Simulation summary

Calculations on the reaction Ru(chd)(CO)3* → Ru(cyclo[CH2CHCHCHCHCH])(CO)3* + H* on Ru(10-15) precovered with 5.9 O per nm² (1.69 nm² cell, chd: 1,3-cyclohexadiene) with optB88-vdW//rev-vdW-DF2 (remark: the same calculation in rev-vdW-DF2 missed its lab check on clean surfaces' barriers; the layer rearranges into a higher form than its reference, and a lower one may exist; the search may have missed a lower arrangement of the layer; the clean surface was searched harder than the layer; it binds differently on the clean surface) yield a transition-state destabilization relative to the clean surface, both energies referenced to the gas (positive = less stable) of 1.71 eV.